When a sheet of TiTaS2Te2 [C2/m] (2 layers) is calculated with PBE+D3(BJ), the electron work function is 4.7 eV.

When a δ-titanium dihydride(110) slab [Fm-3m, no. 225] (10.9 Å thick film) is calculated with DFT-PBE, the electron work function is 3.2 eV.

When a LiPd2Sb(110) slab [Fm-3m, no. 225] (9.0 Å thick film) is calculated with DFT (r2SCAN), the electron work function is 4.2 eV.

When a (11-20) film of PdAu (about 8 Å thick ({110} on the underlying cubic axes), with Ag for the outermost Pd) is calculated with DFT-PBEsol, the electron work function is 4.8 eV.

When a sheet of Fe2SSe [P4mm] (3 layers) is calculated with DFT (r2SCAN) (remark: doubtful), the electron work function is 4.4 eV.

When an isolated sheet of HfSTe [P3m1, no. 156] (N = 5 layers) is calculated with r2SCAN+rVV10+SOC (remark: doubtful), the electron work function is 4.9 eV.

We ran DFT-PBE on an anti-rutile dititanium nitride(001) slab (4.6 Å thick film) and found that its electron work function is 3.5 eV.

We ran DFT (r2SCAN) on a hcp lanthanum metal(10-10) slab (9.5 Å thick film) and found that its electron work function is 3.1 eV. When La (α, hexagonal, P63/mmc) is measured, the work function is 3.5 eV.

When a GaBNSb(11-20) slab [P3m1, no. 156] (8.6 Å thick film) is calculated with DFT-PBEsol, the electron work function is 4.3 eV.

We ran DFT-PBE on a (010) thin film of nickel monosilicide (NiSi) (approximately 8 Å thick, with Pd on the outermost Ni sites) and found that its electron work function is 4.8 eV.

When the (100) surface of MnP-type WP [Pnma] (5.7 Å film) is calculated with vdW-DF-C09, the electron work function is 5.1 eV.

We ran DFT (r2SCAN) on a MnP-type iron(III) phosphide(100) slab (7.6 Å thick film) (remark: not the ground state; doubtful) and found that its electron work function is 5.1 eV.

When a Hf2Ge(101) slab [I4/mcm, no. 140] (6.2 Å thick film) is calculated with DFT-PBEsol, the electron work function is 3.5 eV.

We ran DFT-PBEsol on a CsCl-type ruthenium monosilicide(110) slab [Pm-3m, no. 221] (8.2 Å thick film) and found that its electron work function is 5.0 eV.

We ran DFT-PBE on a ZrMoN2(11-20) slab [P-6m2, no. 187] (8.8 Å thick film) and found that its electron work function is 3.8 eV.

When a TiVMnFe(110) slab [P4mm, no. 99] (4.1 Å thick film) is calculated with DFT-PBEsol (remark: doubtful), the electron work function is 4.5 eV.